Computed values

r2SCAN on r2SCAN+rVV10 geometries predicts that a free-standing (-111) film of 6 cation layers cut from monoclinic (P21/c) ZrO2 (bare, doped with 2 N for O and 1 O vacancy per 44 Å² cell, dopants in the second cation layer) (remark: not checked against measurements; includes a move of the O vacancy to the surface) has an energy of solution of nitrogen from NH3, releasing H2O of 2.749 eV per N and a Δ(E_vac,near − E_vac,far) on doping (faces near to and far from the dopants) of -0.46 eV.
r2SCAN+rVV10 gives a free-standing TiO2(110) thin film (rutile, P42/mnm, 6 cation layers) (2×1 cell, bare, doped with 2 N for O and 1 O vacancy per 38 Å² cell, dopants in the outermost cation layer) (remark: not checked against measurements) an energy of solution of nitrogen from NH3, releasing H2O of 2.501 eV per N and a Δ(E_vac,near − E_vac,far) on doping (faces near to and far from the dopants) of -0.80 eV.